Calculated properties

Indium incorporated on the gallium sublattice (In<sub>Ga</sub>) in SC16 GaAs (Pa-3, no. 205) (1 of 16 replaced) was studied in r²SCAN, where its theoretical E<sub>LUMO</sub> − E<sub>HOMO</sub> equals 0.017 eV.
Arsenic incorporated on the tantalum sublattice (As<sub>Ta</sub>) in L12 TaCo<sub>3</sub> (1 of 8 replaced) was studied in r²SCAN, where its a equals 3.589 angstrom, its average distance from the impurity site to the 12 nearest atoms equals 2.509 angstrom and its change in cell volume per atom equals -0.922 %.
PtAgBi2 (P-3m1) was studied in PET-OMAD-S (machine-learned potential), where its V/N equals 23.8 Å^3/atom.
A neutral silicon vacancy defect (v<sub>Si</sub>) (site 2 of 6) in monoclinic Si<sub>6</sub>CGe<sub>5</sub> (Pm, no. 6) (24-atom cell, chemical potentials of the pure elements) was studied in MACE-MPA-0 (machine-learned potential), where its energy of formation equals 1.82 eV.
monoclinic Ag<sub>5</sub>Al (Cm, no. 8) was studied in BEEF-vdW, where its density of electronic states g(E) within roughly 0.4 eV on either side of the Fermi level equals 0.260 states/eV per atom.
Within PET-MAD-S 1.6 (machine-learned potential), lead incorporated on the zirconium sublattice (Pb<sub>Zr</sub>) (site 4 of 4) in trigonal Zr<sub>5</sub>Te<sub>6</sub> (P-3m1, no. 164) (1 of 15 replaced) is found to have a substitution energy of 2.35 eV.
Within PET-MAD-S 1.6 (machine-learned potential), a neutral nitrogen vacancy defect (v<sub>N</sub>) (next to 6 Ti) in tetragonal HfTi<sub>3</sub>C<sub>2</sub>N<sub>2</sub> (P4/mmm, no. 123) (32-atom cell, chemical potentials of the pure elements) is found to have an energy of formation of 2.90 eV.
A neutral lanthanum vacancy defect (v<sub>La</sub>) in rhombohedral Ca<sub>4</sub>La (R-3m, no. 166) (35-atom simulation cell) was studied in r²SCAN, where its density of electronic states g(E) within roughly 0.4 eV on either side of the Fermi level equals 1.204 states/eV per atom.